First-principles data

1. Ga2PAs [Pmc21]: GGA-PBEsol hole effective mass mh* harmonically averaged over directions 0.180 m0
2. MgSc2Sn2 [P4/mbm], (100) surface, 3.7 Å film: r²SCAN avg. NN distance rNN 3.011 Å, vertical distance between the film's topmost and bottommost nuclei 2.481 Å, closest atom–atom distance 2.981 Å
3. CdPbSn2Be2Se6 [Pm]: PET-OMat-S (machine-learned potential) formation enthalpy -0.5 eV/atom
4. NbMoSi [P6̄2m]: r²SCAN cell length a 6.919 Å, unit-cell parameter c 3.336 Å
5. Sn₃PtS₇Te [R3m], neutral Sn vacancy (V_{Sn}), 24-atom cell, from the pure elements: r²SCAN ΔEf 2.2 eV
6. Rh4CuAl3 [Pmmm], Pt substituting for Rh (next to 8 Al and 6 Rh), 1 in 16: HSE mean density of states in a window of roughly ±0.4 eV centred on EF 0.261 states/eV per atom
7. RhIn₂(101) surface [I4/mcm], 8.6 Å film: r²SCAN (remark: doubtful: it includes the strain energy of another functional's geometry) E_surf 0.9 J m-2
8. In₇GaSe₅S₃ [Pm], ultrathin sheet, 2 layers: HSE06+D3(BJ) (remark: doubtful) valence band maximum below the vacuum level 6.1 eV
9. CaPtSi [P21/c], (010) surface, 5.7 Å film: PET-MAD-S 1.6 (machine-learned potential) E_surf 1.1 J m-2
10. uranyl metaborate, Be dopant on a B site (Be_{B}) in a sheet, 1 in 6: GGA-PBEsol E_vac − E_CBM 7.9 eV
11. Sc4RuCu2Ga [R-3m], (10-10) surface, 3.9 Å film: HSE calculated Eg 0.0 eV
12. SnGe₉Si₆ [R3m]: HSE calculated max. energy gap near EF 0.818 eV, calculated electronic gap between occupied and empty levels 0.818 eV
13. Cd₃ZnSe₃Te [R3m], As dopant on a Te site (As_{Te}), 1 in 4: LAK (remark: doubtful: it includes the strain energy of another functional's geometry) energy of substitution 1.7 eV
14. CdHg₃S₂Te₂ [R3m]: GGA-PBEsol lowest ω_opt(Γ) (< 0 if imaginary) 18.31 cm-1
15. InGa₂AlP₄(112̄0) surface [P3m1], 5.9 Å film: HISS (remark: doubtful: it includes the strain energy of another functional's geometry) E_surf 0.9 J m-2
16. LaNbPO [P4/nmm]: LDA mean density of states in a window of roughly ±0.2 eV centred on EF 0.484 states/eV per atom